Calculated properties

1. aqueous-phase [Sb(C3H2O4)(OH)(H2O)], seesaw, singlet, ligand bound by 2 carboxyl O; ligand, in any protonation state: malonate: B3LYP-D4/C-PCM with no outer waters d_min(Sb–O_carboxyl) 2.084 Å, d_max(Sb–O_carboxyl) 2.120 Å, d(Sb–OH) 1.998 Å, Sb–OH2 bond length 2.467 Å